DFT results

HSE06 on r²SCAN geometries gives an H atom (neighbours Zn at 1.57 Å (which has 3 O), Zn at 1.80 Å (3 O); nearest O at 2.19 and 2.84 Å) at an O vacancy holding one H (charge 0; as H on metal; the missing O was bonded to 2 In and 1 Zn; nearest metals In at 1.9 Å, In at 2.1 Å, Zn at 2.1 Å, Ga at 3.3 Å and Zn at 3.4 Å) in a-InGaZnO4 cooled at a rate of 3 × 10¹² K/s (remark: a learned potential made the glass; it may ionize in a larger cell; this form is never the stable one in HSE06) a l = 0 component of the spin population in the atom's PAW augmentation sphere of 0.018 electrons.